First-principles data

Lu2BiO2 (I4/mmm), at 16 GPa
functional: r2SCAN meta-GGA
mean atomic volume: 17 Å³ per atom